Calculated properties

monoclinic HfO2 (space group P2_1/c), Os replacing Hf (Os(Hf)), charge +1, spin 3/2, about C1 symmetry, nucleus: Hf with 7 O at 2.03 to 2.33 Å, 3.37 Å from the atom with the most spin / DD-PBE0 on HSE06 geometries (remark: hardly checked against measurements for such a metal; the isotropic part lacks core polarization) / ¹⁷⁷Hf Fermi contact hyperfine interaction 7.80 MHz / axial part (A∥ − A_iso)/2 of the ¹⁷⁷Hf hyperfine tensor 0.54 MHz